Simulation summary

FrRb3O (Pm-3m) was studied in DFT (r2SCAN), where its cell volume per atom equals 46 Å3/atom.
Within DFT (r2SCAN), D019 PtCo3 (#194) is found to have a cell volume per atom of 12 Å3/atom.
Ba3Sn3Bi4 (P21/m) was studied in DFT (r2SCAN), where its cell volume per atom equals 38 Å3/atom.
monoclinic Au7Pd3Ni (#8) was studied in DFT (r2SCAN), where its cell volume per atom equals 16 Å3/atom.
Within DFT (r2SCAN), Fe5PdGa6 (Immm) is found to have a cell volume per atom of 13 Å3/atom.
Within r²SCAN+rVV10, tetragonal CdOsSc2 (#123) is found to have a cell volume per atom of 19 Å3/atom.
Mn13Ir7 (P4/m) was studied in DFT (r2SCAN), where its cell volume per atom equals 14 Å3/atom.
triclinic Pd2NiO5 (#2) was studied in r²SCAN+U, where its cell volume per atom equals 11 Å3/atom.